Simulation summary

chalcopyrite CuInTe2 | r²SCAN | electron effective mass 0.07 m_e [experiment: electron mass 0.16 m_e (single crystal, density-of-states, from transport analysis, carrier concentration and mobility)]